Simulation summary

compound	case	theory	remark	boron-11 hyperfine tensor eigenvalue closest to zero [MHz]	intermediate-magnitude principal value of A(¹¹B) [MHz]	largest-magnitude principal value of the ¹¹B hyperfine tensor [MHz]	core spin-polarisation contribution to the ¹¹B Fermi contact term [MHz]
hexagonal boron nitride	B on the N site next to B-site Al, at the measured lattice, charge -1, spin 1/2, about Cs symmetry, nucleus: B with 3 N at 1.53 to 1.59 Å and 1 B at 1.82 Å, 1.82 Å from the atom with the most spin	hybrid DFT (HSE06)	in a test radical the isotropic part was over 25% off the all-electron value	-8.44	-14.7	-15.1	0.80